First-principles data

Calculations on the (11-20) surface of V4C3 (R-3m) (7.2 Å film) with r2SCAN yield a calculated band-gap energy of 0.00 eV.
With MACE-MPA-0 (machine-learned potential), we obtain for HfNbPd (P4/nmm) a C44 of 56.22 GPa, a Voigt-Reuss-Hill Poisson ratio ν_VRH of 0.320, a polycrystalline longitudinal sound velocity of 4.268 km s⁻¹, a shear sound speed (polycrystalline) of 2.194 km s⁻¹ and a Debye temperature from elastic constants of 277.7 K.
With MS1, we obtain for Cd substituting for Mg (Cd_Mg) in BaMgPdZn (#160) (1 of 8 replaced) an electronic density of states near the Fermi level (within about 0.4 eV) of 0.530 states/eV per atom.
With HSE06, we obtain for rocksaline MgMoN2(11-20) surface (4.3-Å-thick slab) (remark: doubtful: it includes the strain energy of another functional's geometry) an E_surf of 3.19 J m-2.
With LDA, we obtain for ordered Sr0.2Ca0.8O(010) surface (#12) (6.8-Å-thick slab) an ionization potential (IP) of 3.37 eV.
Calculations on a neutral vanadium monovacancy (v_V) in C4NbTa2V (#160) (32-atom simulation cell, with respect to the elemental phases) with PBEsol yield a formation enthalpy of 4.93 eV.
Calculations on Pd substituting for Y (Pd_Y) in AlB2-type B2Y (#191) (1 of 18 replaced) with HSE06 (remark: doubtful) yield a ΔE_sub of 2.02 eV.
With r2SCAN, we obtain for S substituting for As (S_As) (site 5 of 6) in As6In7Sb (#1) (1 of 12 replaced) (remark: doubtful) a ΔE_sub of 0.01 eV.
With HSE12s, we obtain for Ga substituting for B (Ga_B) in BGe3V5 (#193) (1 of 4 replaced) an electronic density of states near the Fermi level (within about 0.4 eV) of 0.454 states/eV per atom.
Calculations on N5Sc4Y (#87) with HSE06 yield a calculated band-gap energy of 0.99 eV.
Calculations on Li2Se2SiTe2Zn (#5) with r2SCAN yield a heat of formation of -0.78 eV per atom.
With rSCAN, we obtain for a neutral Nb antisite on the Hf site (Nb_Hf) (site 1 of 3) in C2Hf3NbSi2 (#156) (32-atom simulation cell, with respect to the elemental phases) (remark: doubtful: it includes the strain energy of another functional's geometry) a formation enthalpy of 0.45 eV.